one adsorbed zirconium atom at a step with a triangular microfacet (B type) on the (111) surface of aluminum; r2SCAN+rVV10 (remark: the adatom is metastable, as it's lower once it enters or rearranges the surface); nearest-neighbour distance to Al at the foot of the step 2.71 angstrom; unsigned Hirshfeld atomic spin moment at the foot of the step 0.00 μ_B